We ran HSE06 on BaCuZnIn (R3m) (remark: without LO-TO splitting) and found that its highest phonon wavenumber at q = 0 (without LO–TO splitting) is 172 cm-1.
We ran r2SCAN on RuMoSi4C6 (P3m1) (remark: without LO-TO splitting) and found that its highest phonon wavenumber at q = 0 (without LO–TO splitting) is 816 cm-1.
When FrFeF6 (R-3) (on the lattice of FrOsF6) is calculated with r2SCAN (remark: without LO-TO splitting), the highest phonon wavenumber at q = 0 (without LO–TO splitting) is 677 cm-1.
When B2 CoHf (Pm-3m) (on the lattice of CoIn) is calculated with r2SCAN (remark: without LO-TO splitting), the highest phonon wavenumber at q = 0 (without LO–TO splitting) is 202 cm-1.
When PbGe8Si3 (P3m1) (at a pressure of 2 GPa) is calculated with GFN1-xTB (tight binding) (remark: without LO-TO splitting), the highest phonon wavenumber at q = 0 (without LO–TO splitting) is 393 cm-1.
We ran PBEsol on MgAuCsTe2 (Cmme) (+3% biaxial strain parallel to (010)) (remark: without LO-TO splitting) and found that its highest phonon wavenumber at q = 0 (without LO–TO splitting) is 273 cm-1.
We ran r2SCAN on HfIn2Br2I4 (C2/m) (remark: without LO-TO splitting) and found that its highest phonon wavenumber at q = 0 (without LO–TO splitting) is 202 cm-1.
When CaGe (Cmcm) (+3% biaxial strain in the (001) plane) is calculated with MACE-MPA-0 (machine-learned potential) (remark: without LO-TO splitting), the highest phonon wavenumber at q = 0 (without LO–TO splitting) is 193 cm-1.
When Cr5Mo (C2/m) is calculated with r2SCAN (remark: without LO-TO splitting), the highest phonon wavenumber at q = 0 (without LO–TO splitting) is 359 cm-1.
When Li2ClBr (P-4m2) (at a pressure of 1 GPa) is calculated with PBEsol (remark: without LO-TO splitting), the highest phonon wavenumber at q = 0 (without LO–TO splitting) is 397 cm-1.
When Zn2Hg3Mg3O8 (P4mm) is calculated with PBEsol (remark: without LO-TO splitting), the highest phonon wavenumber at q = 0 (without LO–TO splitting) is 556 cm-1.
We ran HSEsol on GaPt2Hf (P63/mmc) (constrained to the TiPt2Ga lattice) (remark: without LO-TO splitting) and found that its highest phonon wavenumber at q = 0 (without LO–TO splitting) is 262 cm-1.
When SnInCu10 (C2/m) (-1.6% biaxial strain parallel to (010)) is calculated with PBEsol (remark: without LO-TO splitting), the highest phonon wavenumber at q = 0 (without LO–TO splitting) is 250 cm-1.
When KRbO2 (C2/c) (under uniaxial strain of +2.25% in the [001] direction) is calculated with LDA (remark: without LO-TO splitting), the highest phonon wavenumber at q = 0 (without LO–TO splitting) is 864 cm-1.
We ran HSE06 on SnRh3 (Pm-3m) (remark: without LO-TO splitting) and found that its highest phonon wavenumber at q = 0 (without LO–TO splitting) is 229 cm-1.
We ran PET-MAD-S 1.6 (machine-learned potential) on Pb2Zn2AsP2Sb (C2) (remark: without LO-TO splitting) and found that its highest phonon wavenumber at q = 0 (without LO–TO splitting) is 314 cm-1.
When CdHgS2 (R3m) (at 3 GPa) is calculated with HISS (remark: without LO-TO splitting), the highest phonon wavenumber at q = 0 (without LO–TO splitting) is 325 cm-1.
When PdBaP2 (Cmcm) is calculated with PET-MAD-S 1.6 (machine-learned potential) (remark: without LO-TO splitting), the highest phonon wavenumber at q = 0 (without LO–TO splitting) is 274 cm-1.
When tetragonal scheelite VBiO4 ([001] axis strained by +2%, remaining dimensions unchanged) is calculated with PBEsol (remark: without LO-TO splitting), the highest phonon wavenumber at q = 0 (without LO–TO splitting) is 802 cm-1. In experiments on unstrained VBiO4 (C2/c), the highest zone-centre phonon is 820 cm⁻¹ (powder, symmetric V-O stretching, Raman-active modes only, Raman spectroscopy).
We ran MACE-MPA-0 (machine-learned potential) on NbScO4 (C2/m) (+2.4% biaxial strain parallel to (001)) (remark: without LO-TO splitting) and found that its highest phonon wavenumber at q = 0 (without LO–TO splitting) is 834 cm-1.
We ran PET-OMat-S (machine-learned potential) on Zr2Si (I4/mcm) (+1.6% biaxial strain in the (001) plane, other dimensions held) (remark: without LO-TO splitting) and found that its highest phonon wavenumber at q = 0 (without LO–TO splitting) is 313 cm-1.
We ran HSE06 on Ga4In2NP4As (P1) (-1% biaxial strain parallel to (100)) (remark: without LO-TO splitting) and found that its highest phonon wavenumber at q = 0 (without LO–TO splitting) is 561 cm-1.
When Ti3Sc (Cmcm) is calculated with PBEsol (remark: without LO-TO splitting), the highest phonon wavenumber at q = 0 (without LO–TO splitting) is 257 cm-1.
When Al2In2P3Sb (R3m) (constrained to the Ga2Al2P3Sb lattice) is calculated with PBEsol (remark: without LO-TO splitting), the highest phonon wavenumber at q = 0 (without LO–TO splitting) is 480 cm-1.
We ran HSE06 on HgCdMn2S3Se (Pm) (constrained to the Zn2CdHgS3Se lattice) (remark: without LO-TO splitting) and found that its highest phonon wavenumber at q = 0 (without LO–TO splitting) is 320 cm-1.
We ran optB88-vdW on BSb (P42/mnm) (remark: without LO-TO splitting) and found that its highest phonon wavenumber at q = 0 (without LO–TO splitting) is 631 cm-1.
We ran r2SCAN on L11 PtCu (R-3m) (at 6 GPa) (remark: without LO-TO splitting) and found that its highest phonon wavenumber at q = 0 (without LO–TO splitting) is 255 cm-1.
We ran r²SCAN+D3(BJ) on TiSnS2Te2 (P3m1) (remark: without LO-TO splitting) and found that its highest phonon wavenumber at q = 0 (without LO–TO splitting) is 324 cm-1.
When PtCoW (Imm2) (under uniaxial strain of -2% in the [010] direction) is calculated with r2SCAN (remark: without LO-TO splitting), the highest phonon wavenumber at q = 0 (without LO–TO splitting) is 234 cm-1.
We ran HSE06 on Sc2HgSe4 (P-42m) (remark: without LO-TO splitting) and found that its highest phonon wavenumber at q = 0 (without LO–TO splitting) is 284 cm-1.
When Ga2NbTiAs2 (P4mm) is calculated with HISS (remark: without LO-TO splitting), the highest phonon wavenumber at q = 0 (without LO–TO splitting) is 280 cm-1.
When Rh5Cd (P4/mmm) (+2.4% uniaxial strain along [110], other dimensions held) is calculated with r2SCAN (remark: without LO-TO splitting), the highest phonon wavenumber at q = 0 (without LO–TO splitting) is 220 cm-1.